Calculated properties

1. aqueous [Ca(C6H5O7)(H2O)5]⁻, dodecahedral, singlet, ligand bound by 1 alcohol OH and 2 carboxyl O, protonated at coordinated alcohol O; ligand, in any protonation state: citrate: ωB97M-V/SMD//B3LYP-D4 with no outer waters Ca–O(carboxy) WBI 0.06, Wiberg bond order from Ca to the ligand's alcohol OH 0.05, lowest Ca–OH2 Wiberg bond index 0.04, maximum Ca–OH₂ Wiberg bond index 0.06
2. aqueous-phase [Ca(C4H4O6)(H2O)5], dodecahedral, singlet, ligand bound by 2 alcohol OH and 1 carboxyl O, protonated at coordinated alcohol O ×2; ligand, in any protonation state: L-tartrate: ωB97M-V/SMD//B3LYP-D4 with no outer waters Ca–O(carboxy) WBI 0.07, Wiberg bond order from Ca to the ligand's alcohol OH 0.04, lowest Ca–OH2 Wiberg bond index 0.05, maximum Ca–OH₂ Wiberg bond index 0.06